When O on C's site with added H near the interface of nitrided SiO2 on the polar faces of 4H-SiC (0.9 Å into the 4H-SiC from interface 1, the Si face, (0001), of 4H-SiC against nitrided SiO2) is calculated with TASK (remark: one site in one model; a metastable level in HSE06; the same calculation in HSE06 missed its lab check), the transition level above valence band of 4H-SiC (+3/+2) is 0.67 eV, the transition level above valence band of 4H-SiC (+2/+1) is 0.00 eV, the transition level above valence band of 4H-SiC (+1/0) is 2.42 eV and the transition level above valence band of 4H-SiC (0/-1) is 2.28 eV.